First-principles data

According to HSE12s, a sheet of Mo2SSe2Te (remark: doubtful) has an electron affinity χ of 3.6 eV.
According to rMS-RPBEl, the point defect Fe$_{\mathrm{Pt}}$ (13-fold site) in Mg$_{5}$Pt$_{6}$Al in Immm (1 in every 12 substituted) has an electronic DOS in a window of about ±0.4 eV centered on the Fermi energy of 0.298 states/eV per atom, an electron spin polarization in an energy window around E$_{F}$ of -21.15 %, a total spin magnetic moment of the cell of 2.206 μ_B and a largest single-site spin moment (m$_{max}$) of 2.397 μ_B.
According to r2SCAN+SOC, the point defect Y$_{\mathrm{Sr}}$ (16-fold site) in Sr$_{5}$Ga$_{9}$ in R$\bar{3}$m (1 in every 10 substituted) (remark: doubtful: it includes the strain energy of another functional's geometry) has a substitution energy of -0.3 eV.
At the HSE level, the Ag$_{2}$InGaTe$_{4}$ (100) surface in I$\bar{4}$2m (t$_{film}$ = 9.4 Å) shows an electron affinity χ of 3.9 eV.
According to r²SCAN, Mn$_{2}$FePtNi$_{6}$Pd$_{2}$ in P1 has a calculated density of 10.32 g/cm^3, an average distance from each atom to its closest neighbor of 2.529 Å, a lattice parameter a of 5.185 Å, a lattice constant b of 5.195 Å, a lattice parameter c of 6.338 Å and a mean separation ⟨d⟩ between nickel and its 12 closest neighbors of 2.591 Å.
According to r2SCAN+D3(BJ)+SOC, the (11-20) surface of Zr3NbGa2C2 in P3m1 (8.1 Å film) has an electronic DOS in a window of about ±0.2 eV centered on the Fermi energy of 0.568 states/eV per atom.
According to v2-sregTM, the Co$_{2}$ZnGe (110) surface in P4/mmm (t$_{film}$ = 6.0 Å) has an electronic DOS in a window of about ±0.2 eV centered on the Fermi energy of 0.907 states/eV per atom.
According to PET-OMat-S+D3(BJ) (machine-learned potential), an atomically thin sheet of BiSbSeTe$_{2}$ in R3m (3-layer) has a cleavage energy E$_{cl}$ of 0.3 J/m2.
At the GGA-PBEsol level, TiTaNbRu$_{3}$ in P4mm shows a compression modulus of 244 GPa.
According to HISS, the point defect Sb$_{\mathrm{Se}}$ (4-fold site) in Np$_{2}$Se$_{5}$ in P4$_{2}$/nmc (with 10% antimony) has a total spin magnetic moment of the cell of 13.19 μ_B and a largest single-site spin moment (m$_{max}$) of 3.627 μ_B.
At the r2SCAN+SOC level, the (100) surface of TiNb2Mo3 in Cmm2 (9.5 Å film) shows an electronic DOS in a window of about ±0.2 eV centered on the Fermi energy of 1.015 states/eV per atom.
According to MS-PBEl, Ba2CaAu in R3m has an electronic DOS in a window of about ±0.4 eV centered on the Fermi energy of 1.075 states/eV per atom.
According to r2SCAN+rVV10, Ti$_{2}$MnSe$_{6}$ in C2/m has an electronic DOS in a window of about ±0.4 eV centered on the Fermi energy of 0.296 states/eV per atom, an electron spin polarization in an energy window around E$_{F}$ of 33.40 % and a largest single-site spin moment (m$_{max}$) of 3.307 μ_B.
According to HSE, As substituting for Se (site 2 of 3) in a sheet of Mo2SSe3 (1 in 18) has a calculated HOMO-LUMO energy gap ΔE$_{HL}$ of 0.000 eV.
At the r2SCAN+rVV10 level, Nb2W2Mo in Fmm2 shows an electronic DOS in a window of about ±0.2 eV centered on the Fermi energy of 0.521 states/eV per atom.
According to HSE, a neutral Ba vacancy (site 2 of 3) in Ba4Bi2O in P21/m (28-atom cell) (remark: doubtful: the cell, or its vacuum, may be too small for this result) has a calculated largest eigenvalue gap in the neighborhood of the Fermi level of 1.133 eV and a calculated HOMO-LUMO energy gap ΔE$_{HL}$ of 1.133 eV.